Computed values

[DD-PBE0 on HSE06 geometries] wurtzite GaN [P63mc, hexagonal], Mn_{Ga}-Cd_{Ga} complex, charge +1, spin 1, about Cs symmetry, nucleus: Ga with 4 N at 1.92 to 2.01 Å, 3.22 Å from the atom with the most spin, mean of 2 alike: nuclear quadrupole coupling constant (NQCC) of gallium-69 = 28.8 MHz, Voronoi atomic spin population ρ = 0.010 electrons
[PBEsol on HSE06 geometries] β-Ga2O3 [C2/m, #12], Tc atom occupying a Ga lattice site, charge +2, spin 1, on the Ga site with 6 O at a mean 2.00 Å, about C1 symmetry, nucleus: Ga with 4 O at 1.81 to 1.93 Å, 3.4 Å from the atom with the most spin: nuclear quadrupole coupling constant (NQCC) of gallium-69 = 34.1 MHz, Voronoi atomic spin population ρ = 0.010 electrons